Computed values

Calculations on the homogeneous gas reaction in which IrF6 and Al(CH3)2Cl swap ligands to yield IrClF5 and Al(CH3)2F with ωB97X-D3(BJ) yield a Ir-Cl distance (new bond in the first product) of 2.19 Å, a Ir-Cl Mayer bond order (new bond in the first product) of 1.17, a Hirshfeld charge on the Ir in the first product of 0.78 e, a Al-F distance (new bond in the second product) of 1.67 Å, a Al-F Mayer bond order (new bond in the second product) of 1.06 and a Hirshfeld charge on the Al in the second product of 0.65 e.

Calculations on gaseous IrCl(cod) (cod: 1,5-cyclooctadiene) with PBE0-D3(BJ) yield a Ir-Cl distance (centre to ligand) of 2.269 Å, a shortest Ir-C distance (centre to ligand) of 2.041 Å, a longest Ir-C distance (centre to ligand) of 2.104 Å, an intrinsic atomic orbital charge on the central Ir of 0.63 e and a Bader charge on the central Ir of 0.57 e.

Calculations on the gas-phase reaction between IrCl(CO)3 and SiH2 yielding the insertion product Ir(SiH2Cl)(CO)3 with ωB97X-D3(BJ) yield a Ir-Cl distance (broken bond, in the product) of 3.65 Å, a Ir-Cl Mayer bond order (broken bond, in the product) of 0.02, a Ir-Si distance (new bond in the product) of 2.42 Å, a Ir-Si Mayer bond order (new bond in the product) of 0.73, a Si-Cl distance (new bond in the product) of 2.08 Å and a Si-Cl Mayer bond order (new bond in the product) of 1.08.

Calculations on gaseous IrCl2Br2 (name: dibromodichloroiridium) with ωB97X-D3(BJ) (remark: a ground state's spin is unsure) yield a Ir-Cl distance (center to ligand) of 2.222 Å, a Ir-Br distance (center to ligand) of 2.317 Å, a Br-Ir-Br angle of 102 degrees, a Br-Ir-Cl angle of 100 degrees and a Cl-Ir-Cl angle of 147 degrees.

Calculations on gaseous IrClBr (name: bromochloroiridium) with ωB97X-D3(BJ) yield a Ir-Cl distance of 2.193 Å, a Ir-Br distance of 2.313 Å and a Br-Ir-Cl angle of 180 degrees.

With PBE0-D3(BJ), we obtain for gaseous IrCl2 (remark: spin-orbit coupling is treated only roughly) a Ir-Cl distance (centre to ligand) of 2.175 Å, an intrinsic atomic orbital charge on the central Ir of 0.68 e and a Bader charge on the central Ir of 0.78 e.

Calculations on gaseous IrCl(NH2) (name: amidochloroiridium) with ωB97X-D3(BJ) (remark: a ground state's spin is unsure) yield a Ir-Cl distance of 2.209 Å, a Ir-N distance of 1.849 Å and a Cl-Ir-N angle of 152 degrees.

Calculations on the pre-reaction complex of the gas-phase protolysis IrCl(CO)3 + HCOOH → Ir(HCOO)(CO)3 + HCl (2S+1 = 1) with ωB97X-D3(BJ) yield a Ir-Cl distance (bond that the reaction breaks) of 2.35 Å, a Ir-Cl Mayer bond order (bond that the reaction breaks) of 0.66, a H-O distance (bond that the reaction breaks) of 0.99 Å, a H-O Mayer bond order (bond that the reaction breaks) of 0.90, a Ir-O distance (bond that the reaction forms) of 3.38 Å and a Ir-O Mayer bond order (bond that the reaction forms) of 0.03.